GGA-PBEsol gives AgInAt4 in I-4 a hole effective mass (harmonic mean over directions) of 0.382 m0, a modulus of rigidity (Hill average) of 4.87 GPa, an E_VRH of 12.36 GPa, an elastic stiffness coefficient c11 of 12.12 GPa and an elastic stiffness coefficient c12 of 5.31 GPa.
PBEsol+D3(BJ) gives ordered Cs0.5Rb0.5Li2As in No. 25 (remark: doubtful) a hole effective mass (harmonic mean over directions) of 0.417 m0.
MS-B86bl predicts that Sc2Sr3O6 in No. 139 has a hole effective mass (harmonic mean over directions) of 1.286 m0.
r²SCAN predicts that AlIn2SbAs2 in No. 8 (remark: doubtful) has a hole effective mass (harmonic mean over directions) of 0.105 m0.
r²SCAN predicts that CaFr2Cl4 in No. 139 (remark: doubtful) has a hole effective mass (harmonic mean over directions) of 3.120 m0.
HSE12s predicts that Sr3In2O5Se in P4/mmm (remark: doubtful) has a hole effective mass (harmonic mean over directions) of 1.000 m0.
vdW-DF gives ordered Mg0.2Hg0.4Zn0.4S in No. 160 a hole effective mass (harmonic mean over directions) of 0.332 m0.
SCAN+rVV10 gives Zr2HfS6 in No. 12 a hole effective mass (harmonic mean over directions) of 0.567 m0 and a ΔH_mix relative to ZrS2 (C2/m) and HfS2 (C2/m) of 0.402 meV atom⁻¹.
r²SCAN predicts that ordered In0.2Al0.8P0.6Sb0.4 in No. 160 has a hole effective mass (harmonic mean over directions) of 0.257 m0.
WC gives HfGeO4 (hafnium germanate) in No. 113 a hole effective mass (harmonic mean over directions) of 2.016 m0.
GGA-PBEsol gives NiLaSb in No. 216 a hole effective mass (harmonic mean over directions) of 0.261 m0, a modulus of rigidity (Hill average) of 41.74 GPa, an E_VRH of 108.3 GPa, an elastic stiffness coefficient c11 of 197.4 GPa and an elastic stiffness coefficient c12 of 35.08 GPa.
LDA predicts that ordered GaGeTe0.5S0.5 in No. 10 (remark: doubtful: the gap is so narrow that the bands may be inverted) has a hole effective mass (harmonic mean over directions) of 0.104 m0.
GFN1-xTB (tight binding) gives Cu2HgBrCl2I in P1 (remark: doubtful) a hole effective mass (harmonic mean over directions) of 4.832 m0.
GGA-PBEsol gives CaBa2GeTe4 in No. 10 a hole effective mass (harmonic mean over directions) of 0.419 m0, a modulus of rigidity (Hill average) of 21.44 GPa, an E_VRH of 54.22 GPa, a Poisson's ratio (Voigt–Reuss–Hill average) of 0.265 and a speed of sound (longitudinal, polycrystalline) of 3.540 km/s.
GGA-PBEsol gives Cd5ZnSe3Te3 in P3m1 (remark: doubtful: the gap is so narrow that the bands may be inverted) a hole effective mass (harmonic mean over directions) of 0.133 m0.
OFR2 gives TlK2CsCl4 in No. 10 a hole effective mass (harmonic mean over directions) of 1.725 m0.
GGA-PBEsol gives AuYO2 in No. 166 a hole effective mass (harmonic mean over directions) of 0.524 m0, a modulus of rigidity (Hill average) of 28.44 GPa, an E_VRH of 79.35 GPa, an elastic stiffness coefficient c11 of 176.6 GPa and an elastic stiffness coefficient c12 of 68.47 GPa.
r²SCAN gives YAcRb2Se4 in No. 10 a hole effective mass (harmonic mean over directions) of 0.575 m0.
HSE predicts that PdZrSrBaO6 in No. 216 (remark: doubtful) has a hole effective mass (harmonic mean over directions) of 2.479 m0.
LDA gives Ge6SSe4Te in No. 156 (remark: doubtful: the gap is so narrow that the bands may be inverted) a hole effective mass (harmonic mean over directions) of 0.329 m0.
mBEEF gives HgPb3Se3Te in R3m a hole effective mass (harmonic mean over directions) of 0.930 m0.
rMS-RPBEl gives Al6As5N in No. 157 a hole effective mass (harmonic mean over directions) of 0.339 m0.
GGA-PBEsol gives ScAcTeO6 in No. 149 a hole effective mass (harmonic mean over directions) of 1.657 m0, a modulus of rigidity (Hill average) of 51.27 GPa, an E_VRH of 135.4 GPa, an elastic stiffness coefficient c11 of 223.1 GPa and an elastic stiffness coefficient c12 of 111.9 GPa.
GGA-PBEsol predicts that ordered Mg0.5Cd0.5GeP2 in No. 82 has a hole effective mass (harmonic mean over directions) of 0.244 m0, a modulus of rigidity (Hill average) of 33.48 GPa, an E_VRH of 86.81 GPa, an elastic stiffness coefficient c11 of 106.4 GPa and an elastic stiffness coefficient c12 of 54.49 GPa.
r²SCAN+D4 predicts that MgCaS2 in No. 123 has a hole effective mass (harmonic mean over directions) of 0.492 m0.
GGA-PBEsol predicts that ZnCsAs in No. 187 has a hole effective mass (harmonic mean over directions) of 0.156 m0, a modulus of rigidity (Hill average) of 21.80 GPa, an E_VRH of 53.81 GPa, an elastic stiffness coefficient c11 of 87.18 GPa and an elastic stiffness coefficient c12 of 28.43 GPa.
vdW-DF gives Cs2Ca2AsSb in P4mm (remark: doubtful) a hole effective mass (harmonic mean over directions) of 5.186 m0.
HISS gives Pd3Li2O4 in No. 71 a hole effective mass (harmonic mean over directions) of 0.632 m0 and a highest Γ-point phonon frequency of the simulation cell of 679.8 cm-1.
LAK predicts that PtS2Cl2 in No. 12 (remark: doubtful) has a hole effective mass (harmonic mean over directions) of 0.568 m0.
r²SCAN predicts that MgBaO2 in No. 129 (remark: doubtful) has a hole effective mass (harmonic mean over directions) of 1.456 m0.
GGA-PBEsol predicts that Zr2SnBaO6 in No. 44 has a hole effective mass (harmonic mean over directions) of 1.008 m0.
GGA-PBEsol predicts that V2SrBaO7 in No. 5 has a hole effective mass (harmonic mean over directions) of 3.075 m0 and a highest Γ-point phonon frequency of the simulation cell of 896.4 cm-1.